DFT results

Crystal, Symmetry, System, Method, Conduction band minimum below the vacuum level [eV]
ordered Mg0.5Zn0.5O, "Pmn2_1, #31", "(100) surface, 9.8 Å film", SCAN, 3.42
Al2NP, "R3m, #160", "(11-20) surface, 8.7 Å film", vdW-DF, 4.13
GaAlN2, P4/mmm, "(110) surface, 8.3 Å film", HSE06@PBE, 3.02
zinc-blende BP, "F-43m, #216", "(110) surface, 8.0 Å film", DFT (PBEsol), 5.23